[DFT-HSE06] Cs₂RbTlCl₄ (I4/mmm, tetragonal) (remark: doubtful: it includes the strain energy of another functional's geometry): mixing energy relative to Rb₃TlCl₄ and Cs₃TlCl₄ in the I4/mmm structure = 9.752 meV atom⁻¹